formula, symmetry, case, method, remark, result
amorphous InGaZnO4 (a-InGaZnO4), -, "O atom (bonded to 1 In, 1 Ga and 2 Zn; 3.93 Å from the defect) at interstitial H (charge +1; as a hydroxyl; nearest metals Ga at 2.5 Å, Zn at 2.5 Å, Zn at 2.7 Å, Ga at 2.7 Å and Ga at 2.8 Å)", r²SCAN, "not checked against measurements; a learned potential made the glass; includes a lasting rearrangement of the glass; without the cell's charged background, about 0.2 eV higher per unit of positive charge; with the core hole its sign may differ", O 1s XPS binding energy shift (initial-state approximation) referenced to the mean of all O sites in the defect-free film 0.36 eV; initial-state O 1s core-level binding energy shift relative to the same atom in the defect-free structure 0.02 eV
Mo (molybdenum), No. 229, "Y_Mo at a ⟨100⟩-type edge dislocation, ⟨100⟩(011) slip system, dislocation line along ⟨011⟩, one defect every 8.9 Å along the dislocation", GGA-PBEsol, the same calculation in r2SCAN missed its lab check in other metals, "defect–dislocation binding energy, positive for attraction 2.49 eV"
"magnesium- and silicon-codoped wurtzite GaN, with 16.7% and 16.7% of cation sites occupied, respectively", -, "(0001) film, -2% biaxial strain, one Ga32Mg8Si8N48 SQS, single-domain", LDA, not checked against measurements, C11 376 GPa; C12 162 GPa; C13 109 GPa; C33 406 GPa; C44 87 GPa
hydrogen-passivated silicon (110) surface outside the reaction site, -, "reaction I* + H* → HI(g) (recombinative desorption) at two bonded surface atoms (Ge-I and Ge-H), lateral cell area of 1.25 nm²", rev-vdW-DF2//r²SCAN+rVV10, not checked against measurements, "overall reaction energy, products separated 2.10 eV; reaction energy, final state = products on the surface before desorption 1.71 eV; ΔE_des of the gaseous product 0.39 eV"